Computed values

We ran HSE06+BSE on RbLuTe2 (P6_3/mmc, hexagonal) and found that its BSE refractive index at 589 nm is 3.085.
We ran HSE06+BSE on C (Fd-3m) and found that its BSE refractive index at 589 nm is 2.400. In the lab, it shows a refractive index of 2.4 (diamond, 293 K).
We ran HSE06+BSE on KHS (P21/m) (+1.2% biaxial strain in the (001) plane) and found that its BSE refractive index at 589 nm is 1.946.
We ran HSE06+BSE on MgAl2Se4 (P-42m, tetragonal) and found that its BSE refractive index at 589 nm is 2.534.